- gaseous ZnH(hmds), name: (bis(trimethylsilyl)amido)hydridozinc: ωB97M-V//ωB97X-D3(BJ) (remark: not checked against measurements; the ion is at best metastable) adiabatic electron affinity EA_ad -0.04 eV, vertical detachment energy of the anion 1.09 eV
- substitutional N at the O site in amorphous InGaZnO₄, at an O site originally bonded to Ga at 1.84 Å, Ga at 1.88 Å, Zn at 2.03 Å: HSE06 (remark: a learned potential made the glass; not checked against measurements, and a related check on crystals missed; a single hole may be bound too weakly; one site in one model) trap depth Ec − Et (0/+1) 0.86 eV, trap depth Ec − Et (−1/0) 0.93 eV, trap level Et − Ev (0/+1) 1.71 eV, trap level Et − Ev (−1/0) 1.63 eV
- CoSi2 in Fm-3m, (210) surface, outer planes as cut: Co/Si2/Co/Si2 at depths of 0.0/0.6/1.2/1.8 Å: optB88-vdW//rev-vdW-DF2 (remark: not checked against measurements) specific surface energy (at mid-range chemical potentials) 2.29 J m⁻²
- an isolated pair of neutral Kr and Cs atoms, lowest electronic state found, spin-unrestricted: scalar-relativistic r²SCAN expectation value of the total spin-squared operator S² at r = 2.2 Å 0.75, expectation value of the total spin-squared operator S² at r = 2.4 Å 0.75, expectation value of the total spin-squared operator S² at r = 2.6 Å 0.75, expectation value of the total spin-squared operator S² at r = 2.8 Å 0.75, expectation value of the total spin-squared operator S² at r = 3 Å 0.75, expectation value of the total spin-squared operator S² at r = 3.25 Å 0.75
- SiO₂(101) (α-cristobalite, 4.9 single silanols/nm²), band of the rock of CH3 bonded to Si (the 3rd highest in wavenumber of 4 such; one mode per cell) at the reacting site after the step O-H* + SiMe3Cl → O-SiMe2Cl* + CH4, 1.6 nm² cell: PBEsol (remark: such values missed their lab check in r2SCAN+rVV10; the product may have lower forms) harmonic wavenumber 721 cm⁻¹
- the gas-phase dissociative electron attachment e⁻ + TiF3(NH3) → TiF2(NH3) + F⁻: CCSD(T)//ωB97X-D3(BJ) (remark: not checked against measurements) 0 K thermochemical limit for the reaction 2.94 eV
- one Sb atom on free-standing monolayer 1H-MoS2 with a vacancy of one Mo and all its six S neighbours: RPBE on r²SCAN+rVV10 geometries (remark: the same calculation in r2SCAN+rVV10 missed its lab check; the empty opening is metastable) −ΔE_ads at the most stable site, relative to the free atom 6.18 eV, energy at the most stable site relative to an adatom on the pristine sheet -6.38 eV
- splitting of the Si–O linkage of Si(NHSiH₃)(OSiH₃)(OH)-OSiH₃ (a molecular model of silicon oxynitride) by the HF₂⁻ anion in aqueous media, 3 further explicit waters, etchant at 1 mol/L, associative path: ωB97M-V/C-PCM//B3LYP-D4 (remark: this method missed its lab check; the change with temperature is unreliable) log10 of the Eyring rate constant per bond (s⁻¹) at 80 °C and 1 M etchant 3.8
- amorphous InGaZnO_x (In/Ga/Zn molar ratio 10/1/1), In atom (with a share of the trapped electrons; neighbours O at 2.21, 2.22, 2.22 and 2.29 Å; nearest metal Zn at 3.04 Å; 1.96 Å from the defect) at an O vacancy (charge 0; the missing O was bonded to 3 In; nearest metals In at 2.0 Å, In at 2.1 Å, In at 2.3 Å, In at 2.9 Å and Zn at 3.2 Å): r²SCAN ΔSCF (remark: not checked against measurements; a learned potential made the glass; it may ionize in a larger cell) In 3d core-level binding energy shift relative to the In average in the defect-free film -0.06 eV
- the reaction Ta(CO)4* → Ta(CO)3* + CO* on Si-terminated TaSi2(10-12): rev-vdW-DF2 (remark: this method missed its lab check; the surface itself rearranges; the barrier may be too low, as DFT didn't follow the whole path) activation energy (Ea) relative to the adsorbed reactant state 0.37 eV
- pseudomorphic Nb on Pt(100), 3 monolayers: r²SCAN+rVV10 electron work function 4.70 eV, shortest distance between the first layer and substrate Pt atoms 2.81 Å, first-layer Bader charge per atom 0.60 e, unsigned Hirshfeld spin moment per atom in the outermost layer 0.00 μ_B, top-layer εd relative to EF 0.86 eV
- rutile cell of 16 TiO₂ formula units in which 1 N and 1 F occupy O sites, lowest arrangement found, stress-free, space group Fmm2, the ideal rutile cell's axes a ≤ b: PBEsol on r²SCAN+rVV10 geometries (remark: not checked against measurements) average nitrogen Born charge along a -3.64 e, average Born effective charge of N along the b axis -3.64 e, mean nitrogen Born dynamical charge along c -4.18 e, average fluorine Born charge along a -1.76 e, average Born effective charge of F along the b axis -1.76 e, mean fluorine Born dynamical charge along c -2.04 e